Within rVV10, Ge4O2SeTe (Pm, monoclinic) is found to have a maximum phonon frequency at Γ (simulation cell) of 517.8 cm⁻¹.
C7Si (P3m1) was studied in non-SCC DFTB+LJ (tight binding), where its volume per atom equals 7.2 Å^3/atom.
the AlInSc3N5(010) surface (Imm2, orthorhombic) (9.0 Å thick) was studied in vdW-DF (remark: doubtful: it includes the strain energy of another functional's geometry), where its surface formation energy equals 1.02 J/m^2.
the orthorhombic NiGe(110) surface (Pnma, orthorhombic) (8.7 Å thick) was studied in r2SCAN, where its surface formation energy equals 1.65 J/m^2.
The (110) surface of AgCu (P4/nmm) (5.9 Å film) was studied in PBEsol, where its surface formation energy equals 1.34 J/m^2.
The (0001) surface of Sc2O3 (R-3c) (7.2 Å film) was studied in PBE, where its surface formation energy equals 1.14 J/m^2.
the ZnK4PAs(11-20) surface (R3m, rhombohedral) (11.3 Å thick) was studied in PBEsol, where its valence band maximum below the vacuum level equals 2.80 eV.
Within vdW-DF-cx, the B2 MnNi(110) surface (8.3 Å thick) is found to have a theoretical E_g of 0.00 eV. In the lab, bulk MnNi (L1_0, P4/mmm) shows a band gap of 0 eV (a metal, no gap).
Within PBEsol, the neutral point defect V_Si (next to 9 Si, 3 Ti and 2 W) in WTiSi4 (F222, orthorhombic) (36-atom simulation cell) is found to have a mean radial shift ⟨Δr⟩ of the defect's first neighbours (negative if inward) of -0.045 Å and a largest host-atom relaxation distance of 0.162 Å.
A neutral O vacancy in MgZnO2 (P-4m2) (32-atom cell, from the pure elements) was studied in LDA, where its E_form equals 5.36 eV.
Within vdW-DF2, the MoTaC2(100) surface (Imm2, orthorhombic) (8.8 Å thick) (remark: doubtful: it includes the strain energy of another functional's geometry) is found to have a surface formation energy of 2.56 J/m^2.
Within HSE06, the InYN2(001) surface (I41/amd, tetragonal) (11.6 Å thick) (remark: doubtful: the step to a band edge, which was taken from another method's bands, may not hold here) is found to have an electron affinity of 3.44 eV.
A neutral Zn vacancy (site 3 of 4) in CdZn4O5 (Cm) (30-atom cell) was studied in PBE, where its mean radial shift ⟨Δr⟩ of the defect's first neighbours (negative if inward) equals 0.274 Å and its largest host-atom relaxation distance equals 0.343 Å.
A 2D sheet of ordered In0.5Ga0.5Se (P3m1, trigonal) (1 layer thick) was studied in r2SCAN, where its theoretical lowest direct band-gap energy E_dir equals 2.096 eV.
Within PBE, the (110) surface of ScAlN2 (P4/mmm) (8.7 Å film) is found to have an avg. NN distance r_NN of 2.078 Å, a slab thickness between the outermost nuclei of 6.591 Å and a shortest interatomic distance of 1.982 Å.
Within PBEsol, the CdPbS2(10-10) surface (R-3m, rhombohedral) (5.8 Å thick) is found to have a valence band maximum below the vacuum level of 5.07 eV.